Simulation summary

| Crystal | Symmetry | System | Method | Remark | Energy of substitution [eV] |
|---|---|---|---|---|---|
| Sn2GeSi11 | P1, No. 1 | arsenic atom occupying a tin lattice site (next to 2 Si and 2 Sn), 1 out of 4 | PBEsol | - | -0.20 |
| TiNbV4 | F-43m | Zr substituting for Nb, 1 in 4 | BLYP | doubtful: it includes the strain energy of another functional's geometry | 0.27 |
| TaRh | P4/nmm, No. 129 | hafnium atom occupying a tantalum lattice site, 1 out of 16 | PET-OMat-S (machine-learned potential) | - | -0.31 |
| LaNi6Cu6 | C2/m | Co substituting for Ni (12-fold site), 1 in 12 | TM | doubtful: it includes the strain energy of another functional's geometry | 0.49 |
| langasite-type Ca3Al3Si2TaO14 | - | cadmium atom occupying an aluminum lattice site, 1 out of 9 | HSE06 | - | 8.20 |
| Ta2NbAl9 | I4/mmm, No. 139 | silicon atom occupying an aluminum lattice site (site 4 of 4), 1 out of 36 | PBEsol | - | 0.22 |
| chalcopyrite CuBS2 | - | cobalt atom occupying a copper lattice site, 1 out of 8 | r2SCAN+rVV10 | doubtful: the run may have ended in a false, metastable or unconverged electronic or spin state | 0.79 |
| BeHg3Te4 | P-43m, No. 215 | aluminum atom occupying a mercury lattice site, 1 out of 12 | HSE06 | doubtful: it includes the strain energy of another functional's geometry | 0.34 |
| ZnSnAsSb | Cc, No. 9 | indium atom occupying a tin lattice site, 1 out of 8 | optB86b-vdW | doubtful: it includes the strain energy of another functional's geometry | 0.13 |
| YAuBi2 | P4/mmm, No. 123 | indium atom occupying a bismuth lattice site, 1 out of 16 | r²SCAN | doubtful: the cells may differ in a second way, such as a distortion that only some of them made, so their differences needn't come from the stated change | -0.36 |
| RuAsP | P2/m, No. 10 | antimony atom occupying an arsenic lattice site, 1 out of 8 | OFR2 | doubtful: it includes the strain energy of another functional's geometry | 0.90 |
| Hf4SbAs2P | P-6m2 | In substituting for Sb, 1 in 4 | r2SCAN+SOC | doubtful: it includes the strain energy of another functional's geometry | 1.48 |
| Al3P2As | P2_1, No. 4 | carbon atom occupying a phosphorus lattice site (site 2 of 2), 1 out of 16 | r2SCAN+D3(BJ)-ATM | doubtful | 2.58 |
| Y8ZnAl2 | P-1, No. 2 | lutetium atom occupying an yttrium lattice site (next to 2 Al, 10 Y and 1 Zn), 1 out of 24 | r2SCAN+SOC | doubtful: it includes the strain energy of another functional's geometry | 0.10 |
| MnFeSn4 | I422, No. 97 | rhenium atom occupying a manganese lattice site, 1 out of 4 | PET-OMat-S (machine-learned potential) | - | 0.71 |
| CaTi2O4 | Cmcm | Lu substituting for Ca, 1 in 6 | PET-OMat-S (machine-learned potential) | - | -0.21 |